Computed values

r²SCAN+rVV10 run on amorphous SiO2 surface with 4.1 OH groups per nm², band of the rock of CH3 bonded to N (mixed with the bend of OH bonded to Si; symmetric N-C stretch of CH3 bonded to N; the 6th highest in wavenumber of 6 such; one mode per cell) at the reacting site after the step O-H* + SiMe2(NMe2)2 → O-SiMe(NMe2)2* + CH4, lateral cell size 1.5 nm² (remark: one small patch, and a learned potential made the glass; the product may have lower forms) finished: contrib. of named motion to band = 20 %
r²SCAN+rVV10 run on H-terminated Si(100)-(2×1) (one H per dimer atom), band of the skeletal bend at Si bonded to C, two O and Si (mixed with the skeletal bend at Si bonded to four Si; the higher in wavenumber of 2 such; one mode per cell) at the reacting site after the step Si-H* + Si(nPr)(OMe)3 → Si-Si(nPr)(OMe)2* + MeOH, lateral cell size 1.2 nm² (remark: the product may have lower forms) finished: contrib. of named motion to band = 45 %